Simulation summary

We ran PBE+D3(BJ) on 1T-TaS2 and found that its DOS within ~0.2 eV of EF is 0.465 states/eV per atom and its average Fermi velocity is 5.600 10⁵ m/s.
We ran GGA-PBEsol on a (010) slab of Ba2LaNbO6 (C2/m) (12.3 Å film) and found that its EA is 1.84 eV.
We ran LDA on Si(In)⁰ in thortveitite-type In2Si2O7 (33-atom cell, from the pure elements) (remark: doubtful: it includes the strain energy of another functional's geometry) and found that its formation enthalpy is 0.15 eV.
When Cl(S) (site 1 of 3) in ordered PtS0.75Se1.25 (P3m1) (1 in 9) is calculated with r2SCAN+D3(BJ), the unit-cell edge length a is 3.671 Å, the c-axis lattice parameter is 20.72 Å, the ⟨dNN⟩ (dopant site, 3-fold coordination) is 2.574 Å and the atomic volume change ΔΩ/Ω0 is 0.291 %.
We ran rev-vdW-DF2 on a sheet of CdI2-type GeI2 (P-3m1) (4 layers) and found that its ⟨dNN⟩ is 3.018 Å, its thickness between the outermost atoms is 24.25 Å and its avg. interlayer spacing is 6.907 Å.
We ran LAK on a neutral Sn-on-Ge antisite (site 2 of 5) in SnGe5 (P3m1) (24-atom cell, Ge-rich) (remark: doubtful: it includes the strain energy of another functional's geometry) and found that its formation enthalpy is 0.06 eV.
We ran GGA-PBE on ordered Ge0.8Sn0.2 (Imm2) and found that its DOS within ~0.4 eV of EF is 0.076 states/eV per atom.
When a free-standing 2D crystal of Fe2AsCl (P4mm) (2 layers) is calculated with GGA-PBEsol (remark: doubtful), the work function is 5.18 eV.
When V(Sc)⁰ in YSc3B8 (P6/mmm) (24-atom cell) is calculated with r²SCAN, the DOS within ~0.4 eV of EF is 0.233 states/eV per atom.
When ordered Si0.625Ge0.375 (P-43m) is calculated with PET-OMAD-S (machine-learned potential), the hardness (Vickers, empirical estimate) is 7.108 GPa, the longitudinal sound speed in the polycrystalline material is 6.326 km/s, the polycrystalline transverse sound velocity is 3.636 km/s and the Debye temperature from elastic constants is 436.6 K.
When a free-standing 2D crystal of SnSTe (P3m1) (1 layer) is calculated with r2SCAN+D3(BJ), the ⟨dNN⟩ is 2.725 Å, the thickness between the outermost atoms is 3.250 Å and the unit-cell edge length a is 3.870 Å.
When the (100) surface of rutile VO2 (P42/mnm) (11.3 Å film) is calculated with GGA-PBEsol, the work function is 5.72 eV. As measured, VO2 (P21/c) has a work function of 4.81 eV.
We ran LDA on a free-standing 2D crystal of MoReS4 (Pmma) (2 layers) and found that its DOS within ~0.2 eV of EF is 0.463 states/eV per atom.
When ordered Hf0.6Zr0.4STe (P3m1) is calculated with SCAN (remark: doubtful: it includes the strain energy of another functional's geometry), the formation energy from the elements is -1.34 eV/atom.
We ran GGA-PBEsol on Na3SbSeS3 (R3m) and found that its theoretical widest band gap in the vicinity of the Fermi level is 1.721 eV and its theoretical HOMO-LUMO energy gap ΔEHL is 1.721 eV.
When TiO2-II (Pbcn) is calculated with WC, the theoretical direct band gap is 2.732 eV. Experiment gives TiO2 (anatase, I41/amd) a smallest direct gap of 3.5 eV.